Simulation summary

With optB86b-vdW, we obtain for Bi4Ge3O12 in I-43d a theoretical least direct gap of 3.63 eV. Measurements on Bi4Ge3O12 (I-43d) find a band gap of 4.1 eV (eulytite, 298 K, approximate value).
With r2SCANh, we obtain for monoclinic rubidium lead chloride (RbPb$_2$Cl$_5$) in P2$_1$/c (geometry from r2SCAN plus rVV10 nonlocal correlation) a theoretical least direct gap of 4.80 eV. In the lab, it shows a band gap of 4.83 eV (monoclinic).
Calculations on NH6AsO4 in I-42d with HSE06 yield a theoretical least direct gap of 6.43 eV.
With r2SCAN+D4, we obtain for zinc-blende GaAs in F-43m a theoretical least direct gap of 1.06 eV. In the lab, it shows a band gap of 1.42 eV (298 K, direct).